formula & symmetry & case & functional & lowest q = 0 optical phonon frequency ν_opt (minus sign if imaginary) [cm-1] \\
\hline
monoclinic ZnSeF & C2 & (001) plane strained biaxially by +2.4% & hybrid DFT (HSE06) & 62.71 \\